Simulation summary

- β-CSi, V_Si, in its lowest form at each charge: DD-r²SCAN (remark: not checked against measurements) triply degenerate eigenvalue of the elastic dipole tensor (q = -1, EF = Ev, > 0 for dilatation of the crystal) 3.7 eV